r2SCAN predicts that a (10-1)-oriented surface of Bi3HfGeTa11O36 [P1] has a surface energy of 0.79 J/m².

r2SCAN predicts that a (311)-oriented surface of η2-CuAl has a surface energy of 1.44 J/m².

r2SCAN predicts that a (4-3-11)-oriented surface of Ho3As5O12 [R3] (remark: perhaps lowered by a distortion) has a surface energy of 0.74 J/m².

r2SCAN predicts that a (40-1)-oriented surface of La2BC [C2/m] has a surface energy of 0.72 J/m².

r2SCAN predicts that a (001)-oriented surface of ScTi2N3 [P4/nmm] has a surface energy of 1.24 J/m².

r2SCAN gives the (112) surface of Sc4Co2GaGe [P4/mmm] a surface energy of 1.48 J/m².

r2SCAN gives a (111)-oriented surface of Re3Al2B [P4_132] a surface energy of 2.10 J/m².

r²SCAN+rVV10 predicts that a (100)-oriented surface of Au3VTe4 [P-43m] has a surface energy of 0.43 J/m².

r2SCAN predicts that the (010) surface of FeSi [Pnma] has a surface energy of 2.07 J/m².

r2SCAN predicts that the (010) surface of Lu2Ti3O7S2 [Pbcm] has a surface energy of 0.35 J/m².

r2SCAN predicts that a (110)-oriented surface of Cu2BeSiTe4 [I-4] (remark: may be polar) has a surface energy of 0.45 J/m².

r2SCAN predicts that a (0001)-oriented surface of V3Ge2C2 [R-3m] has a surface energy of 0.77 J/m².

r2SCAN gives the (10-10) surface of AgSe [P63mc] (remark: perhaps lowered by a distortion) a surface energy of 0.28 J/m².

r2SCAN gives a (113)-oriented surface of OsBeSi [Fdd2] (remark: may be polar) a surface energy of 2.56 J/m².

r2SCAN predicts that a (301)-oriented surface of ScNi4As2 [P4_2/mnm] (spin-unpolarized) has a surface energy of 1.63 J/m².

r2SCAN gives the (101) surface of NbV2O6 [Pmn21] a surface energy of 1.08 J/m².

r2SCAN predicts that the (100) surface of CsHf2B6 [Pbcm] has a surface energy of 0.07 J/m².

r2SCAN predicts that a (11-1)-oriented surface of Li2Ta5Ru3Ir3Al2Sn3 [C2] (remark: may be polar) has a surface energy of 2.17 J/m².

r2SCAN predicts that a (001)-oriented surface of Ba4WO7 [C2/c] has a surface energy of 0.75 J/m².

r2SCAN predicts that the (01-18) surface of CoGaSn [R-3m] (no spin) has a surface energy of 1.05 J/m².

r²SCAN+rVV10 gives a (10-14)-oriented surface of CsTbS2 [R-3m] a surface energy of 0.48 J/m².

r2SCAN gives the (711) surface of PbIr2S4 [Fd-3m] (remark: may be polar) a surface energy of 0.64 J/m².

r2SCAN gives the (001) surface of tetragonal PbTiO3 [P4mm] a surface energy of 0.68 J/m².

r²SCAN+U+rVV10 gives a (100)-oriented surface of Y2CuO4 [Cmce] a surface energy of 1.68 J/m².

PBEsol gives a (101)-oriented surface of Sc2ON [I4_1/amd] a surface energy of 1.79 J/m².

r2SCAN predicts that a (210)-oriented surface of NbNiSi [Pnma] (spin-unpolarized) has a surface energy of 2.35 J/m².

r2SCAN predicts that a (110)-oriented surface of Ni2GaSi2 [I4/mmm] (spin-unpolarized) has a surface energy of 0.58 J/m².

r2SCAN gives a (211)-oriented surface of Nb5Ru3 [Im-3m] a surface energy of 2.61 J/m².

PBEsol gives the (110) surface of Hf2Sb [P4/nmm] a surface energy of 1.51 J/m².

r2SCAN gives the (201) surface of Zn2AlO2(BO3) [Pbam] a surface energy of 0.96 J/m².

r2SCAN predicts that a (001)-oriented surface of K2Hf2Se5 [Cmc2_1] (remark: perhaps lowered by a distortion) has a surface energy of 0.31 J/m².

PBEsol gives a (111)-oriented surface of Zr4Ru7Si2Sb2 [Cmm2] a surface energy of 1.72 J/m².